Computed values

Crystal & Case & Theory & Remark & Conduction-electron optical mass m_opt [mₑ] & Unscreened plasma energy ħω_p [eV] \\
\hline
SiGe (F-43m) with Bi on 3.7% of the Si sites (8.7×10²⁰ cm⁻³) & ordered alloy, periodic array of neutral dopants, at the undoped r2SCAN lattice, no spin-orbit coupling & HSE06 on r2SCAN geometries & this method missed its lab check & 0.375 & 1.79 \\